When unstrained TiO2 (anatase, I41/amd) is measured, the refractive index is 2.49 (at 589 nm, bulk).
Task: estimate the revM06 result for anatase titanium(IV) oxide [I4₁/amd] (-0.5% [100] uniaxial strain).
Answer: onset of strong absorption (10 per μm) 6.200 eV, reflectance at 589 nm 12.77 %, refractive index at 589 nm 2.112, extinction coefficient at 589 nm 0.000, refractive index at 193 nm 2.944 and extinction coefficient at 193 nm 0.278